Calculated properties

a-Ga-Zn-O (cation ratio Ga:Zn = 2:1), O atom (bonded to 3 Ga at 1.88 to 1.93 Å), defect-free, quenched sample 5 | DFT (r2SCAN) (remark: such values missed their lab check; a learned potential made the glass) | ¹⁷O C_Q 6.26 MHz | EFG asymmetry parameter η 0.23
amorphous In-Ga-Zn oxide (In:Ga:Zn = 3:1:2), O atom (bonded to 1 In, 1 Ga and 1 Zn; to 3 In and 1 Zn without the defect; 3.02 Å from the defect) at an O vacancy holding one H (charge -1; as H on metal; the missing O was bonded to 1 In and 3 Zn; nearest metals Zn at 1.7 Å, Zn at 1.9 Å, In at 2.0 Å, Zn at 2.1 Å and Zn at 3.3 Å) | LAK on r2SCAN geometries (remark: such values missed their lab check; a learned potential made the glass; it may ionize in a larger cell; metals trap two of the electrons, and in HSE06 such forms are almost never as stable as charge +1) | ¹⁷O C_Q 3.58 MHz
a-Ga-Zn-O (cation ratio Ga:Zn = 1:5), O atom (bonded to 4 Zn; 3.34 Å from the defect) at an O vacancy (charge +2; the missing O was bonded to 1 Ga and 3 Zn; nearest metals Zn at 1.8 Å, Zn at 2.1 Å, Zn at 2.3 Å, Ga at 2.5 Å and Zn at 3.2 Å) | HSE06 on r2SCAN geometries (remark: such values missed their lab check; a learned potential made the glass) | ¹⁷O C_Q -1.73 MHz
a-In-Ga-O (cation ratio In:Ga = 3:1), O atom (bonded to 4 In at 2.10 to 2.21 Å), defect-free, quenched sample 8 | HSE06 on r2SCAN geometries (remark: such values missed their lab check; a learned potential made the glass) | ¹⁷O C_Q 2.79 MHz
amorphous Ga2O3, O atom (bonded to 3 Ga; 3.00 Å from the defect) at an O vacancy (charge +2; the missing O was bonded to 3 Ga; nearest metals Ga at 2.3 Å, Ga at 2.3 Å, Ga at 2.5 Å, Ga at 3.1 Å and Ga at 3.1 Å) | HSE06 on r2SCAN geometries (remark: such values missed their lab check; a learned potential made the glass) | ¹⁷O C_Q 5.14 MHz
amorphous InGaZnO4 (cooled at 3 K/ps), O atom (bonded to 1 In, 2 Ga and 1 Zn; 2.92 Å from the defect) at an O vacancy (charge +2; the missing O was bonded to 3 Ga; nearest metals Ga at 1.6 Å, Ga at 2.1 Å, Ga at 2.7 Å, Ga at 2.7 Å and In at 3.2 Å) | DFT (r2SCAN) (remark: such values missed their lab check; a learned potential made the glass; includes a lasting rearrangement of the glass) | ¹⁷O C_Q -2.44 MHz | EFG asymmetry parameter η 0.81
a-In-Ga-O (cation ratio In:Ga = 1:2), O atom (bonded to 2 In and 2 Ga; 2.51 Å from the defect) at an O vacancy (charge +2; the missing O was bonded to 1 In and 2 Ga; nearest metals Ga at 2.1 Å, Ga at 2.2 Å, In at 2.9 Å, In at 3.3 Å and Ga at 3.4 Å) | HSE06 on r2SCAN geometries (remark: such values missed their lab check; a learned potential made the glass) | ¹⁷O C_Q 1.64 MHz
amorphous oxide with a metal composition of In:Ga:Zn = 1:2:1, O atom (bonded to 1 In, 1 Ga and 1 Zn; 3.30 Å from the defect) at an O vacancy holding one H (charge +1; as H on metal; the missing O was bonded to 1 In and 2 Ga; nearest metals Ga at 1.8 Å, Ga at 2.2 Å, In at 3.3 Å, In at 3.4 Å and Ga at 3.5 Å) | LAK on r2SCAN geometries (remark: such values missed their lab check; a learned potential made the glass) | ¹⁷O C_Q 3.52 MHz
a-Ga-Zn-O (cation ratio Ga:Zn = 5:1), O atom (bonded to 2 Ga and 1 Zn; 3.30 Å from the defect) at interstitial H (charge -1; as a hydroxyl; nearest metals Ga at 2.4 Å, Ga at 2.6 Å, Zn at 2.7 Å, Ga at 3.0 Å and Ga at 3.2 Å) | DFT (r2SCAN) (remark: such values missed their lab check; a learned potential made the glass; metals trap two of the electrons; includes a lasting rearrangement of the glass) | ¹⁷O C_Q 5.37 MHz | EFG asymmetry parameter η 0.22
amorphous In-Ga oxide (In:Ga = 1:1), O atom (bonded to 3 In at 2.07 to 2.19 Å), defect-free, quenched sample 5 | HSE06 on r2SCAN geometries (remark: such values missed their lab check; a learned potential made the glass) | ¹⁷O C_Q 6.03 MHz
amorphous Ga-Zn oxide (Ga:Zn = 1:1), O atom (bonded to 3 Ga at 1.83 to 2.08 Å), defect-free, quenched sample 8 | HSE06 on r2SCAN geometries (remark: such values missed their lab check; a learned potential made the glass) | ¹⁷O C_Q 4.72 MHz
a-In-Ga-O (cation ratio In:Ga = 2:1), O atom (bonded to 3 In and 1 Ga at 2.00 to 2.45 Å), defect-free, quenched sample 3 | HSE06 on r2SCAN geometries (remark: such values missed their lab check; a learned potential made the glass) | ¹⁷O C_Q 1.06 MHz
amorphous In-Ga-Zn oxide (In:Ga:Zn = 10:1:1), O atom (bonded to 3 In at 2.05 to 2.16 Å), defect-free, quenched sample 5 | DFT (r2SCAN) (remark: such values missed their lab check; a learned potential made the glass) | ¹⁷O C_Q 4.79 MHz | EFG asymmetry parameter η 0.34
amorphous oxide with a metal composition of In:Ga:Zn = 2:1:3, O atom (bonded to 2 Ga and 1 Zn; 3.17 Å from the defect) at an O vacancy (charge +2; the missing O was bonded to 2 Ga and 1 Zn; nearest metals Ga at 1.4 Å, Zn at 2.2 Å, Ga at 2.5 Å, Zn at 2.7 Å and Zn at 2.8 Å) | LAK on r2SCAN geometries (remark: such values missed their lab check; a learned potential made the glass; includes a lasting rearrangement of the glass) | ¹⁷O C_Q -2.98 MHz
amorphous oxide with a metal composition of In:Ga:Zn = 5:1:6, O atom (bonded to 1 Ga and 3 Zn; 3.06 Å from the defect) at an O vacancy with one H 2.7 Å away (charge -1; as H on metal; the missing O was bonded to 1 In, 1 Ga and 1 Zn; the metals nearest to the vacant site are Ga at 1.6 Å, Zn at 1.7 Å, In at 2.3 Å, Zn at 3.2 Å and Zn at 3.7 Å) | DFT (r2SCAN) (remark: such values missed their lab check; a learned potential made the glass; it may ionize in a larger cell; metals trap two of the electrons, and in HSE06 such forms are almost never as stable as charge +1) | ¹⁷O C_Q -1.77 MHz | EFG asymmetry parameter η 0.71
amorphous oxide with a metal composition of In:Ga:Zn = 5:1:3, O atom (bonded to 3 In and 1 Zn; 2.69 Å from the defect) at interstitial H (charge -1; as H on metal; nearest metals Zn at 1.7 Å, In at 1.9 Å, In at 2.7 Å, In at 3.3 Å and Ga at 3.3 Å) | LAK on r2SCAN geometries (remark: such values missed their lab check; a learned potential made the glass; usually not the lowest form at this charge) | ¹⁷O C_Q 2.33 MHz
amorphous oxide with a metal composition of In:Ga:Zn = 1:1:2, O atom (bonded to 2 In and 2 Zn; 3.87 Å from the defect) at interstitial H (charge +1; as a hydroxyl; nearest metals Ga at 2.4 Å, Zn at 2.5 Å, Ga at 2.7 Å, Zn at 2.8 Å and In at 2.9 Å) | DFT (r2SCAN) (remark: such values missed their lab check; a learned potential made the glass) | ¹⁷O C_Q 1.76 MHz | EFG asymmetry parameter η 0.50
amorphous Ga-Zn oxide (Ga:Zn = 1:2), O atom (bonded to 2 Ga and 1 Zn; to 2 Ga and 2 Zn without the defect; 3.25 Å from the defect) at an O vacancy (charge +2; the missing O was bonded to 1 Ga and 2 Zn; nearest metals Zn at 1.9 Å, Ga at 2.2 Å, Zn at 2.6 Å, Ga at 3.2 Å and Ga at 3.9 Å) | LAK on r2SCAN geometries (remark: such values missed their lab check; a learned potential made the glass; includes a lasting rearrangement of the glass) | ¹⁷O C_Q 5.24 MHz
a-In-Ga-O (cation ratio In:Ga = 1:5), O atom (bonded to 2 In and 2 Ga; 3.36 Å from the defect) at interstitial H (charge -1; as a hydroxyl; nearest metals Ga at 2.6 Å, Ga at 2.6 Å, Ga at 2.7 Å, Ga at 2.8 Å and Ga at 3.0 Å) | LAK on r2SCAN geometries (remark: such values missed their lab check; a learned potential made the glass; metals trap two of the electrons, and in HSE06 such forms are almost never as stable as charge +1; includes a lasting rearrangement of the glass) | ¹⁷O C_Q 2.32 MHz
amorphous oxide with a metal composition of In:Ga:Zn = 2:1:2, O atom (bonded to 2 In, 1 Ga and 1 Zn; 3.91 Å from the defect) at an O vacancy holding two H (charge 0; as two H on metals; the missing O was bonded to 2 In and 1 Zn; nearest metals Zn at 2.0 Å, In at 2.1 Å, Zn at 2.9 Å, In at 3.1 Å and Zn at 3.4 Å) | LAK on r2SCAN geometries (remark: such values missed their lab check; a learned potential made the glass; includes a lasting rearrangement of the glass) | ¹⁷O C_Q -1.59 MHz
amorphous In2O3, O atom (bonded to 3 In at 2.09 to 2.16 Å) (the higher in coupling of 2 such), defect-free, quenched sample 7 | HSE06 on r2SCAN geometries (remark: such values missed their lab check; a learned potential made the glass) | ¹⁷O C_Q 6.91 MHz
a-In-Zn-O (cation ratio In:Zn = 5:1), O atom (bonded to 3 In; to 4 In without the defect; 2.79 Å from the defect) at an O vacancy holding one H (charge +1; as H on metal; the missing O was bonded to 4 In; nearest metals In at 2.0 Å, In at 2.3 Å, In at 2.5 Å, In at 2.9 Å and Zn at 3.4 Å) | LAK on r2SCAN geometries (remark: such values missed their lab check; a learned potential made the glass; the sign means little, as η is near 1) | ¹⁷O C_Q 3.83 MHz
amorphous oxide with a metal composition of In:Ga:Zn = 3:1:1, O atom (bonded to 3 In and 1 Ga; 2.68 Å from the defect) at an O vacancy holding two H (charge 0; as two H on metals; the missing O was bonded to 4 In; nearest metals In at 2.1 Å, In at 2.2 Å, In at 2.4 Å, In at 2.6 Å and In at 3.8 Å) | LAK on r2SCAN geometries (remark: such values missed their lab check; a learned potential made the glass; the structure isn't a minimum in HSE06) | ¹⁷O C_Q -3.08 MHz
amorphous oxide with a metal composition of In:Ga:Zn = 2:3:1, O atom (neighbours Ga at 1.86 Å (which has 4 O), In at 2.13 Å (5 O), In at 2.14 Å (6 O); 3.25 Å from the defect) at an O vacancy (charge +2; the missing O was bonded to 2 In and 1 Ga; nearest metals In at 2.1 Å, In at 2.4 Å, Ga at 2.8 Å, Ga at 3.1 Å and Zn at 3.3 Å) | DFT (r2SCAN) (remark: such values missed their lab check; a learned potential made the glass; includes a lasting rearrangement of the glass) | ¹⁷O C_Q 5.19 MHz | EFG asymmetry parameter η 0.76